We ran DFT-HSE06 on oxygen vacancy (V_O) in the vicinity of the HfO2/Si(001) interface (2.7 Å into the amorphous HfO2 from interface 1, the upper (001) face of Si against HfO2, at a site bonded to 3 Hf) (remark: one site in one model; one charge is only metastable; a nearby site is lower; a lower state of another sort isn't counted; not converged with the cell's size; a lower structure may be missing; this method missed its lab check) and found that its +2/+1 CTL with respect to the VBM of Si is 1.63 eV, its separation of the Si conduction-band bottom from the +2/+1 charge-state transition level, E_CBM − ε is -0.50 eV, its thermodynamic charge-state transition energy (+2/+1) measured from the valence band top of amorphous HfO2 is 3.89 eV, its thermodynamic transition level (+2/+1), energy below the conduction band minimum of amorphous HfO2 is 1.66 eV, its +2/0 CTL with respect to the VBM of Si is 1.46 eV and its separation of the Si conduction-band bottom from the +2/0 charge-state transition level, E_CBM − ε is -0.33 eV. We ran r2SCAN on HSE06 geometries on hafnium-site nickel (NiHf) in m-hafnium oxide (charge +2, spin 1, about C1 symmetry, nucleus: Ni with 6 O at 1.84 to 2.01 Å, part of the defect, 1.94 Å from the atom with the most spin) (remark: transition-metal guests' couplings missed their lab check; a lower, rearranged state exists; the orbital term is left out, and may be large) and found that its dipolar hyperfine parameter T for ⁶¹Ni (A_∥ = A_iso + 2T) is 1.15 MHz. When the gas-phase reaction Cu(iPr-amd) → CuH + CH3CH(CH3)NC(CH3)NC(CH3)CH3 (iPr-amd: N,N'-diisopropylacetamidinate) is calculated with ωB97M-V//PBE0-D3(BJ) (remark: not checked against measurements), the molar reaction enthalpy at 298 K is 128.1 kJ/mol. When gaseous W(NMe2) (name: (dimethylamido)tungsten) is calculated with ωB97M-V without VV10//ωB97X-D3(BJ), the dipole moment μ is 2.08 D. We ran PBE0-D3(BJ)//ωB97X-D3(BJ) on ion-pair production in the gas phase (e + GeFCl3 → GeCl3⁺ + F⁻ + e) (remark: not checked against measurements) and found that its thermochemical reaction threshold ΔE(0 K) is 10.21 eV. When the reaction O-H* + HfCl4 → O-HfCl3* + HCl (first ligand exchange) on amorphous InGaZnO4 surface with an OH density of 6.9 nm⁻² (1.16 nm² cell) is calculated with RPBE//r2SCAN+rVV10 (remark: not checked against measurements; one patch of a glass that a learned potential made), the energy of the separated products relative to the separated reactants is -0.12 eV, the E(adsorbed products) − E(separated reactants), before desorption is -0.16 eV and the E_des (product) is 0.04 eV. We ran r2SCAN+rVV10 on a Sn atom (bonded to O of the surface) of reacted SnCl4 (split into Cl3Sn (on O and Ru) and Cl (on Ru)) on Ru(0001) slab with an ordered (2×2) overlayer of O adatoms in threefold hcp positions (¼ monolayer) (coverage 0.99 per nm²) (remark: other products may be lower) and found that its Sn–O(surf) bond length is 2.06 angstrom and its height z (z = 0 at the top heavy atom of the adsorbate-free surface) is 2.0 angstrom. We ran ωB97M-V/C-PCM//B3LYP-D4 with no outer waters and a literature proton hydration energy on the conversion of [Hf(C2O4)(OH)2(H2O)3] to [Hf(C2O4)(OH)3(H2O)]⁻ in water by H⁺ dissociation coupled with H2O elimination (ligand, in any protonation state: oxalate) (remark: the same calculation in ωB97M-V/SMD missed its lab check) and found that its pKa (25 °C) is -0.4. We ran DFT-r2SCAN on the 180° domain wall on (10-10) in wurtzite BN (the zigzag inversion boundary IDB*, at -2% biaxial strain across the polar axis) (remark: not checked against measurements) and found that its domain wall energy is 883.6 mJ/m² and its polarization change across the domain wall is 439.2 μC cm⁻². We ran DFT (LDA) on TiO2 (anatase, 8 f.u.) with 1 of the Ti sites occupied by Ca and 1 of the O sites vacant (lowest arrangement found, stress-free, space group Cm, the ideal anatase cell's axes a ≤ b) (remark: not checked against measurements; the anatase cell is probably only metastable; includes local shifts around the defects) and found that its mean polar off-centring of titanium along the a axis is 0.000 angstrom, its mean Ti polar displacement along the b axis is 0.029 angstrom and its mean Ti polar displacement along the c axis is 0.008 angstrom. When the gas-phase reaction SnFCl3 → SnCl3 + F is calculated with r2SCAN-D4//PBE0-D3(BJ), the bond-breaking enthalpy at 298 K is 443.1 kJ/mol. We ran PBE0-D3(BJ)/SMD//B3LYP-D4 with no outer waters on the aqueous conversion of [Fe(C2H7O7P2)(OH)(H2O)4]⁺ (octahedral, sextet, ligand bound by 1 phosphoryl O, protonated at alcohol O and phosphoryl O ×3) to [Fe(C2H6O7P2)(H2O)4]⁺ (octahedral, sextet, ligand bound by 2 phosphoryl O, protonated at alcohol O and phosphoryl O ×2) (balanced by liquid water; ligand, in any protonation state: 1-hydroxyethane-1,1-diphosphonate) (remark: not checked against measurements) and found that its standard Gibbs free energy change at 25 °C is -15.0 kJ/mol.